Calculated properties

Within r2SCAN+rVV10, a silicon dangling bond back-bonded to three carbon atoms near the interface of SiO₂ with the (112̄0) face of 4H-SiC (0.8 Å into the 4H-SiC from interface 1, total charge 0, reaction: Si-H + H′2 → Si-H′ + HH′) (remark: one path at one site in one model; an end point may not be fully relaxed; the path dips below its end; the products have a lower arrangement; the same calculation in HSE06 missed its lab check) is found to have a FS energy vs. lone neutral passivated center and H₂(g) of 0.06 eV.
An In atom (bonded to 5 O; 2.85 Å from the defect) at interstitial H (charge -1; as a hydroxyl; nearest metals Zn at 2.6 Å, In at 2.6 Å, In at 2.9 Å, In at 2.9 Å and In at 3.0 Å) in amorphous phase of In-Ga-Zn-O with 2:1:2 cation stoichiometry was studied in r²SCAN (remark: not checked against measurements; a learned potential made the glass; it may ionize in a larger cell; metals trap two of the electrons, and in HSE06 such forms are almost never as stable as charge +1; without the cell's charged background, about 0.2 eV higher per unit of positive charge; with the core hole its sign may differ), where its In 1s binding energy shift in the initial-state approximation, relative to the In mean in the pristine film equals -0.23 eV and its initial-state In 1s core-level shift (CLS) from the same atom's binding energy in the pristine structure equals -0.50 eV.
Within HSE06, interstitial S in CuAu-I ordered InGaAs2 [P-4m2] (an ordered alloy, in the lowest form on its migration path) (remark: a rival form or path lies close; not checked against measurements) is found to have a P_min (q = 0), lowest principal value of the elastic dipole tensor Pij (P > 0 for expansion) of 3.1 eV, a median of the three elastic dipole tensor eigenvalues for the defect with charge 0 (positive when the crystal tends to expand) of 5.5 eV and a largest principal value of the elastic dipole tensor in charge state 0 (positive for lattice expansion) of 17.3 eV.
a Cu adatom on Pt(100) was studied in RPBE (remark: the same calculation in r2SCAN+rVV10 missed its lab check on barriers), where its activation energy for adatom hopping along the easiest direction equals 0.673 eV and its barrier for replacement of a surface-layer atom by the adatom (exchange process) equals 0.656 eV.
An O atom (bonded to 3 Ga; 3.51 Å from the defect) at interstitial H (charge -1; as a hydroxyl; nearest metals Ga at 2.4 Å, In at 2.6 Å, Ga at 2.7 Å, Ga at 2.8 Å and Ga at 3.1 Å) in In-Ga-O in the amorphous phase (In:Ga at. ratio 1:2) was studied in HSE06 on r2SCAN geometries (remark: such values missed their lab check; a learned potential made the glass; metals trap two of the electrons, and in HSE06 such forms are almost never as stable as charge +1; includes a lasting rearrangement of the glass), where its C_Q (e²qQ/h) of ¹⁷O equals 5.96 MHz.
Within HSE06 on r2SCAN geometries, silicon-doped GaAlAs₂ (P-4m2) with [Si_As] = 1.4×10²¹ cm⁻³ (6.25% of that sublattice) (ordered alloy, periodically repeated neutral dopants, lattice constants fixed at the undoped r2SCAN values, no SOC) (remark: not checked against measurements) is found to have a ratio of free-hole concentration to dopant concentration of 1 and a theoretical undoped band-gap energy Eg0 of 1.824 eV.
gaseous Mn(EtCp) (name: (ethylcyclopentadienyl)manganese) was studied in binary-encounter-Bethe (BEB) theory on G0W0 levels//ωB97X-D3(BJ) (remark: not checked against measurements), where its maximum total EI cross section equals 21.7 Å² and its electron energy at the peak of the ionisation cross section equals 72 eV.
A Bi substitutional on Y in monoclinic Al₃YN₄ [Cm] (ordered alloy) was studied in G0W0@r2SCAN + r2SCAN relaxation energies (remark: spin-orbit coupling matters here, and is left out; a charge may not be stable; the host's gap may be too narrow; not converged with the cell's size; not checked against measurements), where its transition level ε(0/-1) measured from the VBM equals 3.75 eV.
The etch step (*O)2Si(OH)2 + H2O(g) → (*O)Si(OH)3 + *OH (H2O breaking the Si-O back bond) on amorphous SiO₂ surface with an OH density of 4.1 nm⁻² (initial first coordination shell of one Si: four O neighbors at 1.60, 1.63, 1.64, 1.64 Å, in-plane cell area 1.45 nm²) was studied in r2SCAN+rVV10 (remark: one patch of a glass that a learned potential made; one site of one small amorphous model; the surface is metastable, as it has a lower form), where its new Si–O bond length in the product equals 1.63 angstrom and its new O–H bond length in the product equals 0.98 angstrom.
the gas-phase dissociation SiF3(OtBu) → SiF2(OtBu) + F was studied in CCSD(T)//ωB97X-D3(BJ) (remark: not checked against measurements), where its ΔE_diss(0 K) equals 7.12 eV.
Within rev-vdW-DF2, subsurface O interstitial in TiN(100) (1.4 O nm⁻², minimum-energy subsurface site no deeper than 2.15 Å) (remark: a host atom moved far off its site) is found to have a smallest of the three oxygen vibration frequencies in the rigid-lattice approximation of 253 1/cm, a ν_mid(O) (middle of 3 modes, fixed host) of 371 1/cm and a wavenumber ν̃ of the highest of three localised oxygen vibrations in a static lattice of 488 1/cm.
the decomposition of adsorbed CCHCHCHC into adsorbed CHCHCHC and adsorbed C on Al/Cu-terminated θ-CuAl₂(101) was studied in optB88-vdW//rev-vdW-DF2 (remark: not checked against measurements; the surface itself rearranges), where its energy of reaction with all species adsorbed separately equals 0.50 eV.